DFT results

Task: estimate the r²SCAN result for MnFe2PdNi12 (R-3m, No. 166).
Answer: net magnetic moment μ 1.2 Bohr magnetons per atom